Calculated properties

| Crystal | Case | Functional | Remark | Result |
|---|---|---|---|---|
| dissociation step *CHNH₂ → *NH₂ + *CH on the (111) facet of Ir | - | rev-vdW-DF2 | not checked against measurements | reaction energy with each species adsorbed separately -0.30 eV |
| surface reaction between Al(CH₃)₂* and RhF₆* giving Al(CH₃)₂F* and RhF₅* on rhodium (111) | - | optB88-vdW//rev-vdW-DF2 | this method puts whole depositions too far uphill | reaction energy with each species adsorbed separately -2.51 eV |
| α-cristobalite SiO₂(101) with 4.9 Q3 silanols (single Si-OH) per nm² | reaction O-H* + O-BCl2* → (O)2BCl* + HCl (later ligand exchange; following O-H* + BCl3 → O-BCl2* + HCl; the grafted B is bonded to one O of the surface), 1.63 nm² cell | rev-vdW-DF2//r²SCAN+rVV10 | not checked against measurements | energy change of reaction, final state = separated products 0.44 eV; reaction energy to the adsorbed products, before desorption 0.10 eV; energy cost of desorbing the gaseous product from the surface 0.35 eV |
| Mo(OH)_ads → Mo_ads + OH_ads on molybdenum (110) | - | r²SCAN+rVV10//rev-vdW-DF2 | this method puts whole depositions too far uphill | reaction energy with each species adsorbed separately -0.44 eV |